Calculated properties

Compound  Space group  System  Method  Remark  Result
GeSn3S5Se3  Pm, monoclinic  -  optB88-vdW  -  formation energy -0.35 eV/atom
GaBP2  P3m1, trigonal  -  GGA-PBEsol  without LO-TO splitting  highest zone-center phonon 707 cm-1
ScInAl2O6  R3, rhombohedral  biaxial ε_∥ = -1%, (0001) plane  GGA-PBEsol  -  electron effective mass 0.42 m_e
CoCuAl2  P4/mmm, tetragonal  -3% strain applied along the [001] axis  GGA-PBE  -  density of states within about 0.2 eV of the Fermi level 0.366 states/eV per atom; mean Fermi velocity 5.940 10⁵ m/s; spin polarisation near the Fermi level -1.71 %; largest spin moment on one atom 0.536 μB; energy relative to the unstrained cell 2.596 meV/atom; uniaxial stress, positive in tension -2.051 GPa